LiNdP4N8 (Pnma) / r2SCAN / shear modulus 103 GPa / Young's modulus 254 GPa / Poisson ratio 0.24 / density 4.08 g/cm³ / hydrostatic bulk modulus 163 GPa / universal anisotropy index 0.17
La5NiIn2 (Pbam) / r2SCAN / mean Bader basin volume (La) 28.2 Å³ / mean Bader basin volume (Ni) 29.6 Å³ / mean Bader basin volume (In) 40.8 Å³
ThCoGe (Cmcm) / r2SCAN / mean Bader charge (Th) 1.70 e / mean Bader charge (Co) -0.66 e / mean Bader charge (Ge) -1.04 e
ThNiSiH (P3m1) / r2SCAN / resistivity times mean free path along worst axis 23.6 ×10⁻¹⁶ Ω m²